rVV10 run on SiGe2P3 in P-1 finished: mean density of states in a window of roughly ±0.4 eV centred on EF = 0.068 states/eV per atom, Hill shear modulus = 28.07 GPa, E_Hill = 68.51 GPa, highest Gamma-point phonon wavenumber of the calculated cell = 452.8 cm^-1, mixing energy relative to SiP and GeP in the R-3m structure = 3.496 meV/atom, Poisson's ratio (Hill) = 0.220
WC run on Cu3CoMg2 in R-3m finished: mean density of states in a window of roughly ±0.4 eV centred on EF = 0.873 states/eV per atom
PBEsol run on TaNbCo4Al6 in I4/mmm, +1% biaxial strain in the (100) plane, other dimensions held finished: mean density of states in a window of roughly ±0.4 eV centred on EF = 0.536 states/eV per atom, ΔE vs. the undeformed cell = 3.205 meV/atom, mean biaxial stress (tension positive) = 3.880 GPa
optB86b-vdW run on Ba2Sr2Mg4SiGe3 in I4mm finished: mean density of states in a window of roughly ±0.4 eV centred on EF = 0.155 states/eV per atom
AM05 run on Ir3Fe in P4/mmm, ε_biax = +3.6% in the (110) plane, all other strains zero finished: mean density of states in a window of roughly ±0.4 eV centred on EF = 1.158 states/eV per atom, largest local magnetic moment (spin contribution) = 2.673 Bohr magnetons
r²SCAN run on Ti2TaC3 in P-6m2 finished: mean density of states in a window of roughly ±0.4 eV centred on EF = 0.456 states/eV per atom
vdW-DF-cx run on CrP4 in Immm finished: mean density of states in a window of roughly ±0.4 eV centred on EF = 0.499 states/eV per atom, spin polarisation in the vicinity of the Fermi level = 3.77 %, largest local magnetic moment (spin contribution) = 1.619 Bohr magnetons
MS2 run on Co4Al3Ti in Im-3m finished: mean density of states in a window of roughly ±0.4 eV centred on EF = 0.617 states/eV per atom
r2SCAN+rVV10 run on PtNiRh4La2B2 in I4/mmm finished: mean density of states in a window of roughly ±0.4 eV centred on EF = 0.199 states/eV per atom
PBEsol run on Ir3Ru2NiSc6 in C2/m, under uniaxial strain of +3% in the [010] direction finished: mean density of states in a window of roughly ±0.4 eV centred on EF = 0.360 states/eV per atom, ΔE vs. the undeformed cell = 9.115 meV/atom, uniaxial tensile stress (negative in compression) = 5.868 GPa
optB86b-vdW run on VWNbO9 in P3m1 finished: mean density of states in a window of roughly ±0.4 eV centred on EF = 0.544 states/eV per atom, largest local magnetic moment (spin contribution) = 0.001 Bohr magnetons
SCAN run on RuPdCaGe2 in I-4m2 finished: mean density of states in a window of roughly ±0.4 eV centred on EF = 0.359 states/eV per atom
rev-vdW-DF2 run on Pd3Cu in Pm-3m finished: mean density of states in a window of roughly ±0.4 eV centred on EF = 1.001 states/eV per atom
HSE06 run on InAg5 in P2/m (remark: doubtful) finished: mean density of states in a window of roughly ±0.4 eV centred on EF = 0.264 states/eV per atom
r2SCAN+SOC run on TaZr3C in Pm-3m finished: mean density of states in a window of roughly ±0.4 eV centred on EF = 0.910 states/eV per atom
LDA run on TiTe2Se in P21/m finished: mean density of states in a window of roughly ±0.4 eV centred on EF = 0.301 states/eV per atom, highest Gamma-point phonon wavenumber of the calculated cell = 284.3 cm^-1
HISS run on Zr2Fe2Ga in C2/m finished: mean density of states in a window of roughly ±0.4 eV centred on EF = 0.357 states/eV per atom
r²SCAN run on InCo3C in Pm-3m (remark: doubtful: a missing or small moment may come from starting with too little spin, or none) finished: mean density of states in a window of roughly ±0.4 eV centred on EF = 0.807 states/eV per atom, highest Gamma-point phonon wavenumber of the calculated cell = 700.0 cm^-1
optB86b-vdW run on LaMn2Ge2N in Cmmm finished: mean density of states in a window of roughly ±0.4 eV centred on EF = 0.690 states/eV per atom, largest local magnetic moment (spin contribution) = 2.147 Bohr magnetons
TM run on SnAlMo6 in Pm-3 finished: mean density of states in a window of roughly ±0.4 eV centred on EF = 0.506 states/eV per atom, mixing energy relative to Mo3Sn and Mo3Al in the Pm-3n structure = 6.080 meV/atom
PBEsol run on AlYLa2N in P4/mmm finished: mean density of states in a window of roughly ±0.4 eV centred on EF = 0.547 states/eV per atom, Hill shear modulus = 49.60 GPa, E_Hill = 122.7 GPa, highest Gamma-point phonon wavenumber of the calculated cell = 367.1 cm^-1, Poisson's ratio (Hill) = 0.236, vL (polycrystal) = 5.059 km/s
r²SCAN run on PdZrSi in P-6m2 finished: mean density of states in a window of roughly ±0.4 eV centred on EF = 0.417 states/eV per atom, directionally averaged bare plasma frequency = 4.408 eV, ωp (basal plane) = 3.653 eV, Drude ħω_p (c-axis component) = 5.622 eV, (ρλ)_avg over directions = 15.29 10⁻¹⁶ Ω m², ab-plane ρ × λ = 20.68 10⁻¹⁶ Ω m²
rVV10 run on Ir3RuSr8 in Pm-3m finished: mean density of states in a window of roughly ±0.4 eV centred on EF = 0.784 states/eV per atom
HSE06 run on hcp Ca in P63/mmc finished: mean density of states in a window of roughly ±0.4 eV centred on EF = 0.965 states/eV per atom
HSE06 run on GaGd3O in Pm-3m (remark: not the ground state) finished: mean density of states in a window of roughly ±0.4 eV centred on EF = 0.481 states/eV per atom, spin polarisation in the vicinity of the Fermi level = 43.10 %, largest local magnetic moment (spin contribution) = 7.161 Bohr magnetons
PBEsol run on indium monobismuthide in F-43m finished: mean density of states in a window of roughly ±0.4 eV centred on EF = 0.134 states/eV per atom
LDA run on In2CdAg3Pd3Pt3 in Cmm2 finished: mean density of states in a window of roughly ±0.4 eV centred on EF = 0.284 states/eV per atom
SCAN run on GeSi5C5Sn in P3m1, (0001) in-plane biaxial strain of +1.6% finished: mean density of states in a window of roughly ±0.4 eV centred on EF = 0.094 states/eV per atom
HISS run on Ru2Mn2YLaP4 in C222 finished: mean density of states in a window of roughly ±0.4 eV centred on EF = 0.288 states/eV per atom, Hill shear modulus = 105.5 GPa, E_Hill = 252.1 GPa, highest Gamma-point phonon wavenumber of the calculated cell = 482.5 cm^-1, mixing energy relative to LaMnRuP2 and YMnRuP2 in the I-4m2 structure = 17.66 meV/atom, Poisson's ratio (Hill) = 0.195
LDA run on SnHfS2Se2 in Cm finished: mean density of states in a window of roughly ±0.4 eV centred on EF = 0.256 states/eV per atom
r²SCAN run on Mo2WO8 in P-3m1, (0001) in-plane biaxial strain of -1.5% finished: mean density of states in a window of roughly ±0.4 eV centred on EF = 0.257 states/eV per atom
HSE12 run on Ga2NiZr6 in P-62m finished: mean density of states in a window of roughly ±0.4 eV centred on EF = 0.744 states/eV per atom, highest Gamma-point phonon wavenumber of the calculated cell = 226.1 cm^-1